Computed values

## tetragonal KNbSi2O7 (#100)
DFT (r2SCAN) results
εs: 9.3

## Sr2Zr3O8 (C2/m)
DFT (r2SCAN) results
εs: 15.9

## triclinic TiTaSbO6 (#2)
DFT (r2SCAN) results
εs: 41.7

## BaWO4-II
DFT (r2SCAN) results
εs: 16.4
observed: BaWO4 (I41/a): static permittivity = 8 (ceramic, microwave frequency)

## trigonal CsVMo2O8 (cesium vanadium molybdenum oxide) (#164)
r2SCAN+U and HSE06 results
remark: has imaginary modes
εs: 6.8

## NbV2O6 (P1)
r2SCAN+U and HSE06 results
εs: 17.8

## monoclinic Cu2MgF8 (copper magnesium fluoride) (#14)
DFT (r2SCAN) results
εs: 5.1

## orthorhombic CaCoSnO4 (calcium cobalt tin oxide) (#74)
r2SCAN+U and HSE06 results
εs: 9.6